Computed values

crystal; symmetry; system; method; result
PdTa2; No. 69; Ta_Pd⁰, supercell size: 27 atoms; r2SCAN-L; near-Fermi-level density of states (DOS, window half-width ≈ 0.4 eV) 0.839 states/eV per atom
YZn9Zr2; No. 12; -; PBEsol; near-Fermi-level density of states (DOS, window half-width ≈ 0.4 eV) 0.673 states/eV per atom
Ge8SiSn5; No. 44; P_Ge (site 6 of 8), sublattice concentration 1/16; r2SCAN; near-Fermi-level density of states (DOS, window half-width ≈ 0.4 eV) 0.128 states/eV per atom
Li3Na3Ni2O6Zn; No. 157; -; PBEsol; "near-Fermi-level density of states (DOS, window half-width ≈ 0.4 eV) 0.310 states/eV per atom; spin polarization P close to the Fermi level -93.89 %; maximum site-projected spin moment 1.452 μ_B; NaLiZnO2–NaLiNiO2 mixing energy (P3m1 endmembers as reference) 20.19 meV per atom"
HfSe8Ti2V; -; I_Se (next to 1 Hf and 2 Ti) in a sheet, sublattice concentration 1/16; N12; "near-Fermi-level density of states (DOS, window half-width ≈ 0.4 eV) 0.448 states/eV per atom; spin polarization P close to the Fermi level 54.94 %; net μ_spin per cell 3.27 μ_B; maximum site-projected spin moment 1.350 μ_B"
La2P2PdPt; No. 187; As_P (next to 3 Pd), sublattice concentration 1/8; r2SCAN; near-Fermi-level density of states (DOS, window half-width ≈ 0.4 eV) 0.335 states/eV per atom
Ti2Pd3Te8Se2; P3m1; neutral Ti-on-Pd antisite (site 3 of 3), 45-atom cell; rVV10; near-Fermi-level density of states (DOS, window half-width ≈ 0.4 eV) 0.645 states/eV per atom
anticotunnite magnesium silicide; -; Al_Si, sublattice concentration 1/16; PBEsol; near-Fermi-level density of states (DOS, window half-width ≈ 0.4 eV) 0.264 states/eV per atom
ScSeTe; No. 63; P_Te, 8.33% P substitution; PBEsol; near-Fermi-level density of states (DOS, window half-width ≈ 0.4 eV) 0.282 states/eV per atom
CuGa2Mg2Pt11; No. 8; pair in the far arrangement; r2SCAN+SOC; near-Fermi-level density of states (DOS, window half-width ≈ 0.4 eV) 0.624 states/eV per atom
BNiRh2Y; No. 10; Mn_Ni, sublattice concentration 1/6; r2SCAN; "near-Fermi-level density of states (DOS, window half-width ≈ 0.4 eV) 0.201 states/eV per atom; spin polarization P close to the Fermi level -39.69 %; net μ_spin per cell 3.011 μ_B; maximum site-projected spin moment 3.017 μ_B"
Al3Ru6Ta2Ti; No. 164; V_Ru⁰ (next to 4 Al and 4 Ta), supercell size: 36 atoms; PBEsol; near-Fermi-level density of states (DOS, window half-width ≈ 0.4 eV) 0.495 states/eV per atom